Calculated properties

Task: estimate the r2SCAN meta-GGA result for BiO2 in Pnna.
Answer: lattice constant a 5.804 Å, lattice constant b 12.08 Å and lattice constant c 5.097 Å

Task: estimate the r2SCAN meta-GGA result for a neutral Ni-on-Zn antisite (Ni_Zn) in Ni2Zn3Zr in P6/mmm (cell size N_atoms = 36).
Answer: density of states within about 0.4 eV of the Fermi level 0.578 states/eV per atom

Task: estimate the HSE06 hybrid DFT result for a neutral Pt-on-Pd antisite (Pt_Pd) (site 1 of 7) in CuPd14Pt in Amm2 (48-atom host supercell, chemical potentials taken from the elemental phases) (remark: doubtful: it includes the strain energy of another functional's geometry).
Answer: formation energy -0.14 eV

Task: estimate the r2SCAN+rVV10 result for Sb incorporated on the Hf sublattice (Sb_Hf) in a sheet of HfS2Se2Ta (site fraction 1/6) (remark: doubtful).
Answer: work function 4.97 eV

Q: What does HSE12s give for the (0 0 1) surface plane of Li4O5Se in C2/c (thickness t = 3.9 Å)?
A: The calculated smallest direct gap is 5.315 eV.

Task: estimate the r2SCAN meta-GGA result for a (100)-oriented film of Au2CsK2 (film thickness ~10 Å, plane indexed on the ordered lattice).
Answer: work function 2.10 eV

Task: estimate the r2SCAN+D3(BJ) result for Ta incorporated on the Zr sublattice (Ta_Zr) (next to 4 S and 2 Se) in SSeZr in Pm (site fraction 1/8).
Answer: substitution energy 2.30 eV

Q: What does r2SCAN meta-GGA give for the (110) surface of Zr3Mn2Au in P4/mmm (6.7 Å film)?
A: The density of states within about 0.2 eV of the Fermi level is 0.755 states/eV per atom, the spin polarisation near the Fermi level is -24.19 % and the largest spin moment on one atom is 3.430 μB.

Q: What does BEEF-vdW give for a neutral Mo-on-Ta antisite (site 2 of 3) in Hf2Ta3Mo3C8 in P1 (32-atom cell) (remark: doubtful: the cells may differ in a second way, such as a distortion that only some of them made, so their differences needn't come from the stated change)?
A: The density of states within about 0.4 eV of the Fermi level is 0.310 states/eV per atom.

Task: estimate the BEEF-vdW result for a nanosheet of Nb3Te8V (remark: not the ground state; doubtful).
Answer: work function 4.89 eV

Q: What does HSE06 hybrid DFT give for a neutral Cu monovacancy (V_Cu) (site 1 of 2) in Cu3K2O12Se4 in P-1 (cell size N_atoms = 42) (remark: doubtful)?
A: The calculated widest gap near the Fermi level is 1.814 eV.

Task: estimate the HSE06 hybrid DFT result for a neutral S-on-Ag antisite (S_Ag) in AgBaLaS3 in P21/m (cell size N_atoms = 24).
Answer: calculated widest gap near the Fermi level 1.315 eV, calculated gap between filled and empty levels 0.725 eV, net spin moment of the cell 1 μB and largest spin moment on one atom 0.269 μB